Simulation summary

Q: What does SCAN give for Cs₃Rb₅Se₄ in Pm, #6?
A: The hole effective mass mh* harmonically averaged over directions is 1.900 m_0.